Calculated properties

Task: estimate the PET-MAD-S 1.6 (machine-learned potential) result for NaKInGaF6 (F-43m) (remark: doubtful: the cell and its end members may not have kept one structure).
Answer: ΔH_mix relative to NaIn2GaF6 (Fm-3m) and NaK2GaF6 (Fm-3m) 1.632 meV per atom